LDA on PBEsol geometries predicts that hafnium atoms randomly occupying silicon lattice sites in tetragonal hafnium silicide Hf$_2$Si (I4/mcm) (defect-to-lattice-site ratio 6.2:100, corresponding to 19% of the silicon positions) has a Fermi-level DOS per atom of 0.61 states/(eV atom). RPBE//r²SCAN+rVV10 gives the reaction SiH2Cl* → SiH2* + Cl* (decomposition of an adsorbed fragment; the group's Cl moves to a surface Ge atom that is three or more bonds from its site, and its Si atom bonds to a surface Ge atom that is two bonds from its site) at the two atoms of one dimer (Ge-SiH2Cl and Ge-Cl) on Ge-terminated Si(001)-(2×1), clean apart from the reaction site, with Ge as the top atomic layer (2.36 nm² slab cell) (remark: not checked against measurements) a ΔE$_r$ to the product at the lowest-energy site found of 0.12 eV. r²SCAN-D4//ωB97X-D3(BJ) predicts that the process e⁻ + Al(SiH$_3$)$_2$ → Al(SiH$_3$)⁻ + SiH$_3$ (DEA, gas phase) (remark: not checked against measurements) has a reaction threshold energy from thermochemistry at 0 K of 0.93 eV. RPBE//rev-vdW-DF2 predicts that HCN adsorbed on Si-terminated Mo3Si(110) (remark: the same calculation in rev-vdW-DF2 missed its lab check on binding energies) has a harmonic-oscillator adsorption free energy at 10 Pa, 200 °C of 0.61 eV, a harmonic-oscillator adsorption free energy at 10 Pa, 300 °C of 0.88 eV and a harmonic-oscillator adsorption free energy at 10 Pa, 400 °C of 1.14 eV. PBEsol predicts that the {100}-microfaceted close-packed step (A step) on the (111) surface of cobalt silicide CoSi$_2$ (fluorite structure, unreconstructed, terrace ending in a whole Si-Co-Si layer, one layer high, from the vicinal (113) surface with terraces 5.4 Å wide, second lowest-energy edge termination in PBEsol at midway chemical potentials, whose least coordinated atom is Si with 5 neighbours, stoichiometric, for the Co atom with 5 neighbours within 2.76 Å) has an outward displacement from the bulk position normal to the vicinal surface of -0.01 Å, an average change from bulk in the lengths of bonds to neighboring atoms of -1.0 % and a centre of gravity of the occupied d states referenced to the Fermi energy of -1.73 eV. r²SCAN predicts that Zr on In's site at the antiphase boundary on (110) in InP (F-43m) (after sliding sideways from the ideal structure, charge +1) has a Bader charge on Zr at the site closest to the fault plane of 1.67 e, a d$_{min}$(Zr–X) at the site nearest the fault plane, X = any neighboring atom of 2.491 Å, a zirconium Bader net charge away from the fault (bulk-like site) of 1.88 e and a shortest interatomic distance to Zr at a site far from the fault of 2.533 Å. r²SCAN-D4//ωB97X-D3(BJ) gives gaseous MnH2 (name: manganese dihydride) (remark: not checked against measurements) a VIE of 9.49 eV, a first adiabatic ionization energy (cation relaxes to a rearranged structure) of 8.40 eV, an electron affinity (vertical) of 0.51 eV, an adiabatic electron affinity E$_{ea}$ of 0.52 eV and an anion VDE of 0.51 eV. r²SCAN ΔSCF gives the (N$_\text{i}$ + N$_\text{i}$) complex in aluminum nitride AlN (charge +2, atom: Al with 5 N at 1.79 to 2.32 Å and 2 Al at 2.60 to 2.61 Å, 1.8 Å from the defect) (remark: such values missed their lab check, which had only other elements) a ΔE$_B$(Al 2p) relative to the perfect crystal of 1.35 eV, an initial-state Al 2p binding-energy shift with respect to the pristine crystal of 1.42 eV and a final-state relaxation contribution to the Al 2p BE shift from the perfect-lattice value of -0.07 eV. harmonic transition-state theory on r²SCAN+rVV10//rev-vdW-DF2 predicts that the reaction NbF$_2$* + H* → NbF* + HF* on Si-terminated NbSi$_2$(10$\bar{1}$2) (remark: the same calculation in rev-vdW-DF2 missed its lab check on barriers; the surface itself rearranges; the saddle is only one stage's, and another may be higher; DFT didn't follow the whole path; the saddle is mainly another motion than the bond's breaking) has a log10 of the site-normalized forward rate constant in s⁻¹ at unit coverages, 200 °C of -4.6, a log10 of the site-normalized forward rate constant in s⁻¹ at unit coverages, 300 °C of -1.4 and a log10 of the site-normalized forward rate constant in s⁻¹ at unit coverages, 400 °C of 0.8. RPBE//rev-vdW-DF2 predicts that CO$_2$(ads) → CO(ads) + O(ads) on Mo(110) with a preadsorbed CO density of 7.1 nm⁻² (simulation cell of 1.12 nm² in the surface plane) (remark: not checked against measurements) has a Δ$_r$E for separately adsorbed species of -1.45 eV. ωB97M-V//ωB97X-D3(BJ) predicts that the gas-phase electron–SnF$_4$(CO) collision process yielding the SnF$_3$(CO)⁺ fragment ion, a neutral F atom and 2 free electrons (remark: not checked against measurements) has a reaction threshold energy from thermochemistry at 0 K of 13.50 eV. HSE06 on r²SCAN geometries predicts that an O atom (neighbours Ga at 1.80 Å (which has 3 O), Ga at 1.87 Å (4 O), Ga at 2.05 Å (5 O); 5.49 Å from the defect) at an O vacancy holding one H (charge 0; as H on metal; the missing O was bonded to 2 Ga and 1 Zn; nearest metals Zn at 1.6 Å, Ga at 1.9 Å, Ga at 2.2 Å, Zn at 3.3 Å and Zn at 3.6 Å) in amorphous Ga-Zn oxide (Ga:Zn = 2:1) (remark: not checked against measurements; a learned potential made the glass; this form is never the stable one in HSE06) has an isotropic hyperfine interaction constant of the ¹⁷O nucleus of -36.5 MHz, a ¹⁷O hyperfine tensor eigenvalue closest to zero of -24.4 MHz, an intermediate-magnitude ¹⁷O A-tensor principal component of -24.8 MHz and a largest-magnitude principal component of the oxygen-17 hyperfine interaction of -60.4 MHz.